Computed values

Q: What does ωB97X-D3(BJ) give for the gas-phase protolysis Al(CH3)3 + CH3CH2OH → Al(CH3CH2O)(CH3)2 + CH4?
A: The length of the first reactant's aluminum–carbon bond undergoing reaction is 1.96 angstrom, the Al–C Mayer bond order in the first reactant (reacting bond) is 1.05, the Hirshfeld atomic charge on aluminum in reactant 1 is 0.59 e, the second reactant's reacting H–O bond length is 0.96 angstrom and the Mayer bond order of the reacting H-O bond in the second reactant is 0.98.

Q: What does ωB97X-D3(BJ) give for vapor-phase SiHCl insertion into a bond of Al(CH₃)₂Cl producing Al(SiHClCH₃)(CH₃)Cl?
A: The length of the first reactant's aluminum–carbon bond undergoing reaction is 1.94 angstrom, the Al–C Mayer bond order in the first reactant (reacting bond) is 1.10 and the Hirshfeld atomic charge on aluminum in reactant 1 is 0.58 e.

Q: What does ωB97X-D3(BJ) give for the reactant complex of the gas-phase ligand exchange CoCp2 + Al(CH3)3 → Co(CH3)Cp + Al(CH3)2Cp (doublet)?
A: The Al–C separation for the bond created by the reaction is 2.43 angstrom and the Mayer bond index of the Al-C bond that the reaction creates is 0.30.

Task: estimate the ωB97X-D3(BJ) result for the reactant complex of the gas-phase ligand exchange PtH(CH3)(CO)2 + AlH3 → PtH2(CO)2 + AlH2(CH3) (singlet).
Answer: Al–C separation for the bond created by the reaction 3.19 angstrom and Mayer bond index of the Al-C bond that the reaction creates 0.07